[HSE06] Sb2Se2Te, sheet, two layers, parallel, Se over Te (remark: doubtful): CBM depth below vacuum = 4.06 eV
[LDA] WSSe, sheet (remark: doubtful): CBM depth below vacuum = 3.49 eV
[rev-vdW-DF2] MoTe2, sheet, two layers, turned 180°, Te over Mo: CBM depth below vacuum = 4.08 eV
[PBE+D3(BJ)] GaTe (gallium telluride), sheet, untwisted bilayer, Te facing a hollow of the other layer (remark: doubtful): CBM depth below vacuum = 3.94 eV
[LDA] WS2 (tungsten disulfide), sheet, bilayer, 180° twist, S above a hollow site: CBM depth below vacuum = 3.75 eV
[PBE+D3(BJ)] Bi2Se3 (bismuth selenide), sheet, untwisted bilayer, Se over a subsurface Se site of the other layer: CBM depth below vacuum = 5.06 eV
[optB86b-vdW] InTe (indium monotelluride), sheet, parallel-stacked bilayer, Te on top of Te: CBM depth below vacuum = 4.18 eV
[r2SCAN+rVV10] PtSe2, sheet, two layers, turned 180°, Se over a deeper Se (remark: doubtful): CBM depth below vacuum = 4.58 eV
[PBE+D3(BJ)] ordered In0.5Ga0.5Se, sheet, parallel-stacked bilayer, Se on top of In (remark: doubtful): CBM depth below vacuum = 4.72 eV
[PBE+D3(BJ)] InSe, sheet, two layers, parallel, Se over a hollow: CBM depth below vacuum = 4.60 eV
[PBE+SOC] GeSe (germanium selenide), sheet, bilayer, 180° twist, Ge above a hollow site (remark: doubtful): CBM depth below vacuum = 4.25 eV
[r2SCAN+rVV10] WSe2 (tungsten diselenide), sheet, 180°-twisted bilayer, Se-on-Se stacking: CBM depth below vacuum = 3.69 eV